WPtS3Se (P3m1, #156); rVV10; lowest optical-branch frequency at the BZ center (negative for an imaginary mode): 28.16 1/cm
Ru2CoAl (P4/mmm, #123); PBEsol; lowest optical-branch frequency at the BZ center (negative for an imaginary mode): 74.24 1/cm
Nb2Ru (P-3m1, #164); PET-OMat-S (machine-learned potential); lowest optical-branch frequency at the BZ center (negative for an imaginary mode): 157.6 1/cm
LiAs3O8 (C2/m); PBEsol; lowest optical-branch frequency at the BZ center (negative for an imaginary mode): 53.74 1/cm; mean electronic dielectric constant ε_∞: 3.679; zero-frequency electronic refractive index (directional average): 1.918
Sc3Hf2TaRu6 (Cmmm); PBEsol; lowest optical-branch frequency at the BZ center (negative for an imaginary mode): 104.1 1/cm
BaCa2Pb (Cmcm, #63); HSE06; lowest optical-branch frequency at the BZ center (negative for an imaginary mode): 46.74 1/cm
Ag7Au (C2/m, #12); SevenNet-0 (machine-learned potential); lowest optical-branch frequency at the BZ center (negative for an imaginary mode): 41.80 1/cm
Mo2CrMn3 (R-3m, #166); PET-OMat-S (machine-learned potential); lowest optical-branch frequency at the BZ center (negative for an imaginary mode): 129.0 1/cm
Sc5HfLi4 (P4/mmm); PET-OMat-S (machine-learned potential); lowest optical-branch frequency at the BZ center (negative for an imaginary mode): 43.66 1/cm
Ba4SnCl10 (I4/m, #87); PET-MAD-S 1.6 (machine-learned potential); lowest optical-branch frequency at the BZ center (negative for an imaginary mode): -25.49 1/cm
HfCo5 (Cmmm); PET-OMat-S (machine-learned potential); lowest optical-branch frequency at the BZ center (negative for an imaginary mode): 103.8 1/cm
AgCuCdSiTe4 (I-4, #82); PET-OMat-S (machine-learned potential); lowest optical-branch frequency at the BZ center (negative for an imaginary mode): 32.56 1/cm
carbon dioxide (CO2) (P42/mnm, #136), at a pressure of 2 GPa; LDA; lowest optical-branch frequency at the BZ center (negative for an imaginary mode): 154.3 1/cm
Ag8Cd (I4/mmm); PBEsol; lowest optical-branch frequency at the BZ center (negative for an imaginary mode): 94.00 1/cm
TaPCl (Cm, #8); vdW-DF-C09; lowest optical-branch frequency at the BZ center (negative for an imaginary mode): 68.21 1/cm
CoPtIr2Si4 (Pm, #6); MACE-MPA-0 (machine-learned potential); lowest optical-branch frequency at the BZ center (negative for an imaginary mode): 72.48 1/cm